DFT results

Q: What does DFT-r2SCAN give for CaCdNb$_4$O$_{12}$ (space group C2/m) (remark: doubtful: the cell and its end members may not have kept one structure)?
A: The energy of mixing from CaNb2O6 and CdNb2O6 in the P-31m structure is 1.387 meV/atom.